Calculated properties

Ag2LaO6Te (space group P2_1/c) | r2SCAN meta-GGA | electrons per atom (filled shells, Te 5s): 0.7 | band centre from the Fermi level (filled shells, Te 5s): -9.74 eV | electrons per atom (filled shells, Te 5p): 1.2 | band centre from the Fermi level (filled shells, Te 5p): -5.95 eV | electrons per atom (filled shells, O 2p): 4.9 | band centre from the Fermi level (filled shells, O 2p): -3.11 eV
ScTiMo2C3 (scandium titanium molybdenum carbide) (space group Cm) | r2SCAN meta-GGA | electrons per atom (filled shells, C 2p): 3.2 | band centre from the Fermi level (filled shells, C 2p): -4.12 eV
Sb4O2S3 (space group P-1) | r2SCAN+rVV10 | electrons per atom (filled shells, Sb 5s): 1.7 | band centre from the valence band top (filled shells, Sb 5s): -8.31 eV | electrons per atom (filled shells, Sb 5p): 2.0 | band centre from the valence band top (filled shells, Sb 5p): -3.89 eV | electrons per atom (filled shells, O 2p): 5.0 | band centre from the valence band top (filled shells, O 2p): -4.78 eV
Sr2In3Sn2 (space group C2/m) | r2SCAN meta-GGA | electrons per atom (filled shells, In 5s): 1.4 | band centre from the Fermi level (filled shells, In 5s): -4.81 eV | electrons per atom (filled shells, In 5p): 2.0 | band centre from the Fermi level (filled shells, In 5p): -2.60 eV | electrons per atom (filled shells, Sn 5s): 1.5 | band centre from the Fermi level (filled shells, Sn 5s): -7.18 eV
La-Sc-Ga compound LaSc4Ga5 (space group P4/mmm) | r2SCAN meta-GGA | electrons per atom (filled shells, Ga 4s): 1.2 | band centre from the Fermi level (filled shells, Ga 4s): -6.54 eV | electrons per atom (filled shells, Ga 4p): 2.3 | band centre from the Fermi level (filled shells, Ga 4p): -2.47 eV
ClO2PbPr (space group P2_1/m) | r2SCAN meta-GGA | electrons per atom (filled shells, O 2p): 4.9 | band centre from the valence band top (filled shells, O 2p): -2.00 eV | electrons per atom (filled shells, Cl 3p): 5.5 | band centre from the valence band top (filled shells, Cl 3p): -2.94 eV
Ag2CuSiTe4 (space group I-4) | r2SCAN+rVV10 | electrons per atom (filled shells, Ag 4d): 9.8 | band centre from the Fermi level (filled shells, Ag 4d): -4.08 eV | electrons per atom (filled shells, Cu 3d): 9.8 | band centre from the Fermi level (filled shells, Cu 3d): -2.42 eV | electrons per atom (filled shells, Si 3p): 2.5 | electrons per atom (filled shells, Te 5s): 1.8
KNa2CoO4 (space group I-42m) | r2SCAN+U | electrons per atom (filled shells, K 3p): 6.0 | band centre from the valence band top (filled shells, K 3p): -11.91 eV | electrons per atom (filled shells, Co 3d): 6.7 | band centre from the valence band top (filled shells, Co 3d): -4.92 eV | electrons per atom (filled shells, O 2p): 5.0 | band centre from the valence band top (filled shells, O 2p): -1.84 eV
alpha-PbSnF4 (space group P4/nmm) | r2SCAN+rVV10 | electrons per atom (filled shells, Sn 5p): 1.0 | band centre from the valence band top (filled shells, Sn 5p): -3.31 eV | electrons per atom (filled shells, F 2p): 5.6 | band centre from the valence band top (filled shells, F 2p): -4.01 eV
CsRbNpO4 (cesium rubidium neptunium oxide) (space group I4mm) | r2SCAN+U | electrons per atom (filled shells, Np 5f): 3.6 | band centre from the valence band top (filled shells, Np 5f): -1.44 eV | electrons per atom (filled shells, O 2p): 4.7 | band centre from the valence band top (filled shells, O 2p): -2.06 eV
La-Pd-Au compound LaPdAu4 (space group F-43m) | r2SCAN meta-GGA | electrons per atom (filled shells, Au 5d): 9.6 | band centre from the Fermi level (filled shells, Au 5d): -4.92 eV
C22H26O4 (space group P-1) | r2SCAN+rVV10 | electrons per atom (filled shells, C 2p): 2.8 | band centre from the valence band top (filled shells, C 2p): -4.63 eV | electrons per atom (filled shells, H 1s): 0.7 | band centre from the valence band top (filled shells, H 1s): -5.12 eV | electrons per atom (filled shells, O 2p): 4.4 | band centre from the valence band top (filled shells, O 2p): -3.98 eV
Ho3N4OP (space group I4/mcm) | r2SCAN meta-GGA | electrons per atom (filled shells, Ho 5d): 1.4 | band centre from the valence band top (filled shells, Ho 5d): -3.80 eV | electrons per atom (filled shells, P 3p): 1.1 | band centre from the valence band top (filled shells, P 3p): -5.76 eV | electrons per atom (filled shells, O 2p): 4.9 | band centre from the valence band top (filled shells, O 2p): -3.74 eV
Co10Ge3O16 (space group R-3m) | r2SCAN+U | electrons per atom (filled shells, O 2p): 5.2 | band centre from the valence band top (filled shells, O 2p): -3.72 eV
Sc-Ni-Ga compound Sc3Ni2Ga3 (space group P-62m) | r2SCAN meta-GGA | electrons per atom (filled shells, Sc 3d): 1.9 | band centre from the Fermi level (filled shells, Sc 3d): -2.06 eV | electrons per atom (filled shells, Ni 3d): 8.9 | band centre from the Fermi level (filled shells, Ni 3d): -2.12 eV | electrons per atom (filled shells, Ga 4s): 1.2 | band centre from the Fermi level (filled shells, Ga 4s): -6.52 eV
RhSbAs (space group P21/c) | r2SCAN meta-GGA | electrons per atom (filled shells, As 4s): 1.7 | band centre from the valence band top (filled shells, As 4s): -11.18 eV | electrons per atom (filled shells, As 4p): 3.4 | band centre from the valence band top (filled shells, As 4p): -3.51 eV